DFT results

atom of chlorine bound to the silicon-terminated (111) face of NiSi$_2$ already covered with 3.5 CH$_3$ units per square nanometer, 1.15 nm² cell by rev-vdW-DF2 (remark: this method missed its lab check on clean surfaces) => binding energy to the surface (negative if bound) -3.54 eV, coverage-induced change in adsorption energy from the clean surface (positive if weaker) 0.03 eV